Calculated properties

DFT-r2SCAN run on monoclinic Mg8AgZn2 [C2/m, monoclinic] finished: interband contribution to ε_2 at 0.5 eV = 103, interband contribution to ε_2 at 0.75 eV = 59, interband contribution to ε_2 at 1 eV = 55, interband contribution to ε_2 at 1.25 eV = 58, interband contribution to ε_2 at 1.5 eV = 46, interband contribution to ε_2 at 2 eV = 19
r²SCAN+U+rVV10 run on trigonal CsErMnBr6 [P312, trigonal] finished: cell volume per atom = 38.2 A^3/atom
r²SCAN+rVV10 run on orthorhombic La7P5S [Cmcm, orthorhombic] finished: electric field gradient (EFG) V_zz at sulfur nuclei = 1.41 ×10²¹ V/m², sulfur electric field gradient (EFG) asymmetry parameter = 0.82, size of the S NMR quadrupolar coupling C_Q = 2.37 MHz, highest nuclear quadrupole resonance frequency of sulfur = 1.31 MHz
r²SCAN+U run on monoclinic Sr4AmTi5O15 [C2/m, monoclinic] finished: ħω_p = 0.90 eV, Fermi-surface rms average of v_F = 1.48 ×10⁵ m/s, electrical resistivity times electron MFP = 102 ×10⁻¹⁶ Ω m², plasma frequency along the direction where it is lowest = 0.85 eV, ħω_p (max) = 0.99 eV, ρλ product along the best axis = 71.3 ×10⁻¹⁶ Ω m²
DFT-r2SCAN run on monoclinic Rh6Ir2Cu [C2/m, monoclinic] finished: electric field gradient (EFG) V_zz at copper nuclei = 0.53 ×10²¹ V/m², copper electric field gradient (EFG) asymmetry parameter = 0.62, size of the Cu NMR quadrupolar coupling C_Q = 2.81 MHz, highest nuclear quadrupole resonance frequency of copper = 1.49 MHz
DFT-r2SCAN run on orthorhombic ZrSnGe [Cmcm, orthorhombic] finished: resistivity–mean free path product along the worst axis = 78.6 ×10⁻¹⁶ Ω m²
DFT-r2SCAN run on NbFe4B2 [Cmmm] finished: N_4d(E_F) of Nb in states/(eV·Nb atom) = 0.49, N_3d(E_F) of Fe in states/(eV·Fe atom) = 0.39, N_2p(E_F) of B in states/(eV·B atom) = 0.12
r²SCAN+rVV10 run on In5Sn2Bi5 [C2/m] finished: centroid of the occupied Sn 5p PDOS (E_F = 0) = -3.07 eV, Bi 6s electron count per atom (filled states) = 1.8, centroid of the occupied Bi 6s PDOS (E_F = 0) = -10.75 eV, Bi 6p electron count per atom (filled states) = 3.0, centroid of the occupied Bi 6p PDOS (E_F = 0) = -2.82 eV
DFT-r2SCAN run on orthorhombic FeBeSi [Fdd2, orthorhombic], 57Fe Mössbauer spectrum finished: Fe isomer shift δ (vs. α-Fe) = 0.16 mm/s, ΔE_Q(Fe) = -0.65 mm/s, electric field gradient (EFG) V_zz at iron nuclei = -3.74 ×10²¹ V/m², iron electric field gradient (EFG) asymmetry parameter = 0.50
DFT-r2SCAN run on Lu2TiO5 [Pnma] finished: compression modulus = 156 GPa
DFT-HSE06 run on TlSrMnBr5 [C2/c] finished: calculated E_g^dir = 4.98 eV, calculated band gap including spin-orbit coupling = 4.57 eV
r²SCAN+U run on Mg14ZnFeO16 [Pmmm] finished: formation enthalpy = -2.85 eV atom⁻¹